Calculated properties

Q: What does HSE give for Rb5UO6 (space group C2/m)?
A: The largest sphere-integrated O moment magnitude is 0.15 Bohr magnetons.